Simulation summary

compound & symmetry & theory & mean distance from Na to its 3 nearest neighbours [Å] \\
\hline
K5Na3O4 & Imm2 & HSE06 & 2.356 \\